Computed values

## RbKSrCr$_2$O$_8$ (No. 160), +3% equibiaxial strain in (0001)
HSE results
strain normal to the (0001) plane: -1.748 %

## Pb$_2$HfSnO$_6$ (No. 123)
GGA-PBEsol results
formation energy: -2.0 eV/atom

## LaHBrI (No. 164)
evGW0@r2SCAN results
calculated smallest direct gap: 6.533 eV

## TiRhCoGe (No. 160)
GGA-PBEsol results
volume: 13 Å³/atom

## Rb$_4$O$_8$ICl$_3$ (No. 44)
MS2 results
calculated smallest direct gap: 2.077 eV

## Ta2ReS4Se2 (P3m1)
r2SCAN+D3(BJ) results
remark: doubtful: a missing or small moment may come from starting with too little spin, or none
spin polarisation near the Fermi level: 18.44 %

## Sc$_3$Ag$_3$CrSe$_8$ (No. 166)
GGA-PBEsol results
density of states within about 0.4 eV of the Fermi level: 0.465 states/eV per atom
spin polarisation near the Fermi level: 28.65 %
largest spin moment on one atom: 2.779 μB

## PbGe$_2$Cl$_6$ (No. 12)
GGA-PBEsol results
calculated smallest direct gap: 2.869 eV

## Sc2MnCuSi4 (Amm2), +1.2% biaxial strain in the (001) plane
CHGNet 0.3.0 (machine-learned potential) results
energy relative to the unstrained cell: 2.550 meV/atom
mean in-plane stress, positive in tension: 2.351 GPa

## C10H10F6IN2P (C2/m)
HSE06+D3(BJ) results
calculated band gap: 4.7 eV

## LuMgF$_5$ (No. 15)
r²SCAN results
mean electron effective mass: 0.55 m_e

## AgCuCdSiS$_4$ (No. 82)
HSE results
formation energy: -0.6 eV/atom

## SrWPO2 (P4/mmm), at 4 GPa
r²SCAN results
volume: 15 Å³/atom

## NdSb$_2$O$_4$Cl (No. 123)
MACE-MPA-0 (machine-learned potential) results
lowest optical phonon at the zone centre (negative if imaginary): 33.57 cm⁻¹

## Sr$_2$MgGeN (No. 11)
HSE12s results
remark: doubtful
density of states within about 0.2 eV of the Fermi level: 0.423 states/eV per atom

## In$_2$ZnSiO$_4$ (No. 12)
r²SCAN results
lattice constant a: 12.95 Å
lattice constant b: 2.876 Å
lattice constant c: 5.229 Å
density: 6.643 g/cm³
mean distance to the nearest neighbour: 1.943 Å
β of the conventional cell: 96.39 °